Computed values

| Compound | Space group | Functional | Sc-site bond length averaged over the 8 nearest neighbours [Å] |
|---|---|---|---|
| NbTaSc2Se8 | C2 | r²SCAN | 2.859 |